Formula, Symmetry, Method, Result
Fr2KCuF6, "Fm-3m, #225", r²SCAN, closest Cu–F contact distance 1.91 Å; closest K–F contact distance 2.62 Å; closest Fr–F contact distance 3.22 Å
Ba3SnRuO7, "I4mm, #107", r²SCAN, closest Ru–O contact distance 2.00 Å; closest Sn–O contact distance 2.04 Å; closest Ba–O contact distance 2.68 Å
CaMgPtSn, "Cmc2_1, #36", r²SCAN, closest Mg–Pt contact distance 2.71 Å; closest Pt–Sn contact distance 2.72 Å; closest Ca–Pt contact distance 2.93 Å
Ti2CoIr, "P4/mmm, #123", r²SCAN, closest Ti–Co contact distance 2.65 Å; closest Ti–Ir contact distance 2.65 Å
Ti2Nb5Ru, "Pbam, #55", r²SCAN, closest Ti–Ru contact distance 2.65 Å; nearest-neighbour spacing d(Nb–Nb) 2.77 Å
CsKNpF6, P-31c, r²SCAN+U, closest Np–F contact distance 2.17 Å; closest K–F contact distance 2.66 Å; closest Cs–F contact distance 3.03 Å
KLi6RuO6, "R-3m, #166", r²SCAN, closest Li–O contact distance 1.92 Å; closest Ru–O contact distance 1.99 Å; closest K–Li contact distance 2.94 Å
BaYAuTeSe2, "Cmcm, #63", r²SCAN+rVV10, closest Au–Se contact distance 2.62 Å; closest Au–Te contact distance 2.77 Å; closest Y–Se contact distance 2.92 Å; closest Ba–Se contact distance 3.35 Å
Mg6IrZn, "I4/mmm, #139", r²SCAN, closest Mg–Ir contact distance 2.73 Å; closest Mg–Zn contact distance 2.73 Å; nearest-neighbour spacing d(Mg–Mg) 3.04 Å
MnF3, P-1, r²SCAN+U, closest Mn–F contact distance 1.82 Å
AuAmBr6, "C2/m, #12", r²SCAN+rVV10, closest Au–Br contact distance 2.49 Å; closest Am–Br contact distance 2.73 Å
Hg2InAlCl4, Cm, r²SCAN+rVV10, closest Al–Cl contact distance 2.14 Å; nearest-neighbour spacing d(Hg–Hg) 3.04 Å; closest Hg–In contact distance 3.05 Å
Mg3RhAl3Si2, "P-62m, #189", r²SCAN, closest Al–Si contact distance 2.57 Å; closest Rh–Al contact distance 2.57 Å; closest Mg–Rh contact distance 2.70 Å
sabinaite (Na4Zr2TiO4(CO3)4), -, r²SCAN, closest C–O contact distance 1.24 Å; closest Ti–O contact distance 1.89 Å; closest Zr–O contact distance 2.13 Å; closest Na–O contact distance 2.25 Å
Y3Mn2Fe7, R-3m, r²SCAN, nearest-neighbour spacing d(Fe–Fe) 2.56 Å; closest Mn–Fe contact distance 2.57 Å; closest Y–Fe contact distance 2.99 Å; closest Y–Mn contact distance 3.02 Å
ScPt2Si3, "C2/m, #12", r²SCAN, nearest-neighbour spacing d(Si–Si) 2.29 Å; closest Pt–Si contact distance 2.37 Å; closest Sc–Si contact distance 2.80 Å
HgInS, "C2/m, #12", r²SCAN+rVV10, closest In–S contact distance 2.52 Å; nearest-neighbour spacing d(Hg–Hg) 3.20 Å
CsNiUTe3, Cmcm, r²SCAN+rVV10, closest Ni–Te contact distance 2.58 Å; closest U–Te contact distance 3.00 Å; closest Cs–Te contact distance 3.77 Å
sodium metaniobate, "Pmn2_1, #31", r²SCAN, closest Nb–O contact distance 1.89 Å; closest Na–O contact distance 2.30 Å
TiTa, "P2_1/m, #11", r²SCAN, nearest-neighbour spacing d(Ti–Ti) 2.69 Å; closest Ti–Ta contact distance 2.72 Å
LaRh3As2, "C2/m, #12", r²SCAN, closest Rh–As contact distance 2.37 Å; closest La–As contact distance 3.08 Å
Pt2NiIn, "P4/mmm, #123", r²SCAN, closest Pt–In contact distance 2.76 Å; closest Pt–Ni contact distance 2.76 Å
Ba2AgZnN, "P2_1/m, #11", r²SCAN+rVV10, closest Zn–N contact distance 1.93 Å; closest Ag–Zn contact distance 2.58 Å; closest Ba–N contact distance 2.63 Å
Ba9As4S15, "R3m, #160", r²SCAN+rVV10, closest As–S contact distance 2.27 Å; closest Ba–S contact distance 3.07 Å